amorphous Sb27Ge12S49Se12 / r2SCAN with HSE06's shift (remark: a learned potential made the glass; this method failed a lab check: Tauc gap, between like materials) / theoretical Tauc gap 1.92 eV
amorphous Hf41Ta37Ge22 oxide / r2SCAN with HSE06's shift (remark: a learned potential made the glass) / theoretical Tauc gap 4.96 eV / refractive index at 633 nm 2.010